First-principles data

| compound | space group | functional | remark | mixing enthalpy with respect to I-4 BeZn4Te5 and I-4 BeHg4Te5 [meV atom⁻¹] |
|---|---|---|---|---|
| triclinic BeZn2Hg2Te5 | P1 | HSEsol | doubtful: it includes the strain energy of another functional's geometry | 2.701 |